Q: What does harmonic transition-state theory on optB88-vdW//rev-vdW-DF2 give for the reaction MoCl$_{4}$* + Si* → MoCl$_{3}$* + SiCl* on Mo(321) precovered with 5.4 Si per nm² (supercell area of 1.11 nm²) (remark: the same calculation in rev-vdW-DF2 missed its lab check on clean surfaces' barriers; it may split as it lands; may be too fast, as any rise to the separated fragments isn't counted)?
A: The log10 of the site-normalized forward rate constant in s⁻¹ at unit coverages, 200 °C is 9.1, the log10 of the site-normalized forward rate constant in s⁻¹ at unit coverages, 300 °C is 9.7 and the log10 of the site-normalized forward rate constant in s⁻¹ at unit coverages, 400 °C is 10.1.

Task: estimate the HSE06 result for the Gd$_\text{Pb}$ defect in clausthalite (PbSe) (μ$_{i}$ = μ$_{i}$(pure element) for every species) (remark: the guest's 4f shell is frozen; not checked against measurements).
Answer: midgap formation energy -3.88 eV, equilibrium charge state for a mid-gap Fermi level 1 e and defect formation energy at the valence band maximum (q = +1) -4.24 eV

Q: What does r²SCAN on HSE06 geometries give for Sn on Si's site next to interstitial Co in diamond cubic Si [Fd-3m] (charge +1, spin 1, about C2v symmetry, nucleus: Sn with 4 Si at 2.52 to 2.57 Å and 1 Co at 2.85 Å, part of the defect, 2.85 Å from the atom with the most spin)?
A: The spin-up minus spin-down electron count in the atom's Voronoi cell is -0.013 electrons.

Q: What does r²SCAN molecular dynamics give for the recoil ejection of HfF from the surface of rearranged form of amorphous HfO2 with F, then modified (O replaced by 2 F: 3.3 per nm²) (kick along the outward normal to the group HfF as a whole, which has 6 Hf-F bonds to the surface and whose Hf lies 1.82 Å below the highest atom, 1.19 nm² cell at 0 K, one trajectory after a recoil of 15.9 eV, the departing fragment being the kicked atoms with any ligands that hung on them, less any that have broken away) (remark: may be off, as the trajectory didn't conserve energy well; a learned potential made the glass)?
A: The restoring force acting on the outgoing fragment, t = 141.75 fs is 0.13 eV/Å, the restoring force acting on the outgoing fragment, t = 170.66 fs is -1.36 eV/Å, the restoring force acting on the outgoing fragment, t = 194.66 fs is 1.06 eV/Å, the restoring force acting on the outgoing fragment, t = 220.96 fs is 2.21 eV/Å and the restoring force acting on the outgoing fragment, t = 250.65 fs is 1.64 eV/Å.

Q: What does r2SCAN give for a nearest-neighbor V$_\text{Ga}$–C$_\text{As}$ pair in zinc-blende AsGa (net spin moment: 0 μB for charge 0, 1 μB for charge -1, metastable defect configuration for charge -1) (remark: the same atoms are lower as another defect; the pair isn't bound at some charges; such energies were too low in their lab check)?
A: The vertical optical transition energy for electron ionization at q = -1 is 0.47 eV and the vertical transition energy for radiative hole capture, initial charge state -1 is 0.49 eV.

Q: What does rev-vdW-DF2 give for inward migration of oxygen at the Si/Ti-terminated (0001) surface of Ti$_{5}$Si$_{3}$ (2.1 O nm⁻², initial state: lowest-energy site ≤ 2.15 Å deep, final state: lowest-energy site 2.15–4.3 Å deep) (remark: not checked against measurements)?
A: The E$_{a}$ (overall, without ZPE) is 2.64 eV, the ZPE correction to the activation energy is -0.01 eV and the attempt frequency ν$_{0}$ (T = 300 °C) is 5.9e+12 s⁻¹.

Task: estimate the r²SCAN+rVV10 result for initially clean Nb(110) after adsorption of 19.6 S atoms per nm² (0.92 nm² supercell) (remark: a rebuilt layer, which a real surface needn't reach).
Answer: mean net atomic charge (Bader) before modification, surface Nb that gains 2 added S neighbours 0.00 e, avg. Bader partial charge, surface Nb carrying 2 added S, after modification 0.37 e, d$_{bb}$(Nb–Nb), mean over intact back bonds, before modification, surface Nb bonded to 2 added S 2.849 Å and mean Nb–Nb back-bond length after modification, intact back bonds of surface Nb bonded to 2 added S 2.994 Å

Q: What does transition-state theory on r²SCAN+rVV10 give for the reaction Se-Se + CH3OH → Se-OCH3 + H-Se of one molecule with one Se-Se bond in non-crystalline GeSe$_{2}$ (representative site, Se–Se bond 2.35 Å, attacked Se bound to 1 Se and 1 Ge, leaving Se bound to 1 Se and 1 Ge at 100° to the bond) (remark: not checked against measurements; a learned potential made the glass; may be several orders of magnitude too high; the highest of 2 saddles; no tunnelling or back reaction)?
A: The log10 of the rate constant in s⁻¹ from the pre-reaction complex at 25 °C is -27.7 and the log₁₀ k$_{eff}$ (effective rate per bond in s⁻¹, equilibrium with 1 bar gas, 25 °C) is -28.7.

Q: What does HSE06 give for oxygen interstitial near the heterointerface of an amorphous HfO$_{2}$ film on amorphous In$_{2}$O$_{3}$ (in amorphous In$_{2}$O$_{3}$, 5.0 Å away from interface 2, relaxed coordination 2 × In + 1 × O in charge state +2 and 3 × In in charge state -2) (remark: one site in one model; a metastable level; the glass itself may hold the carrier; the defect moves or rebonds away from this site; its depth differs with its charge; this method missed its lab check)?
A: The trap energy E$_{T}$ − E$_{V}$ for the +2/+1 transition, with respect to the a-In$_{2}$O$_{3}$ valence band is 1.96 eV, the depth of the (+2/+1) defect level below the conduction band edge of amorphous In$_{2}$O$_{3}$ is 0.08 eV, the trap energy E$_{T}$ − E$_{V}$ for the +2/+1 transition, with respect to the a-HfO$_{2}$ valence band is 2.04 eV and the depth of the (+2/+1) defect level below the conduction band edge of amorphous HfO$_{2}$ is 3.52 eV.

Task: estimate the r2SCAN result for an In atom (bonded to 6 O; 2.54 Å from the defect) at interstitial H (charge +1; as a hydroxyl; nearest metals In at 2.5 Å, In at 2.6 Å, In at 2.6 Å, In at 3.0 Å and In at 3.4 Å) in amorphous In$_{2}$O$_{3}$ (a-In$_{2}$O$_{3}$) (remark: not checked against measurements; a learned potential made the glass; without the cell's charged background, about 0.2 eV higher per unit of positive charge; with the core hole its sign may differ).
Answer: initial-state contribution to the In 1s binding energy shift from the average over In atoms in the defect-free film -0.07 eV and initial-state In 1s core-level binding energy shift relative to the same atom in the defect-free structure 0.18 eV

Q: What does HSE06 give for the As$_\text{Ga}$ defect in cubic AlGa$_{3}$P$_{4}$ [P$\bar{4}$3m] (ordered structure, atoms exchanged with the bulk elements) (remark: not checked against measurements)?
A: The midgap formation energy is 2.87 eV, the equilibrium charge state for a mid-gap Fermi level is 1 e, the defect formation energy at the valence band maximum (q = +2) is 0.88 eV, the defect formation energy at the valence band maximum (q = +1) is 1.72 eV and the defect formation energy at the valence band maximum (q = 0) is 2.98 eV.

Task: estimate the HSE06-D3(BJ)//r²SCAN+rVV10 result for the reaction O-H* + MgCp2 → O-Mg(C5H5)* + CpH (first ligand exchange) on hydroxylated monoclinic ZrO2(-111), with 2.3 terminal OH, 2.3 bridging OH and 2.3 H2O per nm² (1.33 nm² cell) (remark: r2SCAN+rVV10 missed its lab check on barriers; a higher saddle may lie on the way).
Answer: relative energy of the transition state (zero = separated reactants) -1.07 eV and barrier for the back reaction of the adsorbed products 0.77 eV

Q: What does G0W0@ωB97X-D3(BJ)//ωB97X-D3(BJ) give for gaseous CoH(chd) (name: (1,3-cyclohexadiene)hydridocobalt) (remark: not checked against measurements)?
A: The negative of the energy of occupied level 13 relative to vacuum, counted from the highest, degenerate levels grouped is 12.2 eV, the negative of the energy of occupied level 14 relative to vacuum, counted from the highest, degenerate levels grouped is 12.3 eV, the negative of the energy of occupied level 15 relative to vacuum, counted from the highest, degenerate levels grouped is 12.6 eV, the negative of the energy of occupied level 16 relative to vacuum, counted from the highest, degenerate levels grouped is 12.6 eV, the negative of the energy of occupied level 17 relative to vacuum, counted from the highest, degenerate levels grouped is 13.2 eV and the negative of the energy of occupied level 18 relative to vacuum, counted from the highest, degenerate levels grouped is 13.3 eV.

Q: What does RPBE//rev-vdW-DF2 give for PH3 adsorbed on Al/Ru-terminated RuAl(110) (remark: the same calculation in rev-vdW-DF2 missed its lab check on binding energies; some starts fell apart, so it may be short-lived)?
A: The harmonic free energy of adsorption at 10 Pa and 200 °C is -0.08 eV, the harmonic free energy of adsorption at 10 Pa and 300 °C is 0.14 eV and the harmonic free energy of adsorption at 10 Pa and 400 °C is 0.36 eV.

Task: estimate the r²SCAN+rVV10 result for a wurtzite Al$_{0.67}$Sc$_{0.33}$N(0001) capacitor with short-circuited Pt(111) electrodes (8 cation planes thick, ordered alloy with zigzag chains of the rarer cation, fcc Pt strained to fit the film, abrupt single-domain model, with Ti in place of the metal of the electrode's first plane at its top interface, polarized away from the top interface, at the interface that the polarization points away from) (remark: not checked against measurements; an electrode reconstructed).
Answer: d(outermost film cations–first electrode plane) 2.42 Å, interface-plane rumpling on the electrode side 0.08 Å, area-normalized Bader charge of the adjacent half-electrode 6.55 e/nm², average net charge on the film's outermost nitrogen atoms from Bader analysis -2.19 e and maximum N–cation rumpling at the film's termination (positive for N outward) 0.86 Å

Q: What does PBEsol on HSE06 geometries give for a nearest-neighbor Mg$_\text{Si}$–F$_\text{C}$ pair in 4H-CSi (4H polytype, charge 0, spin 1/2, on the hexagonal site of C and the quasi-cubic site of Si, about C1 symmetry, nucleus: C with 4 Si at 1.85 to 1.90 Å, 1.85 Å from the atom with the most spin) (remark: this charge is never the stable one)?
A: The carbon-13 contact hyperfine coupling is 7.15 MHz, the anisotropic ¹³C HFC A$_{aniso}$ (A∥ = A$_{iso}$ + 2A_aniso) is 4.51 MHz and the spin-up minus spin-down electron count in the atom's Voronoi cell is 0.048 electrons.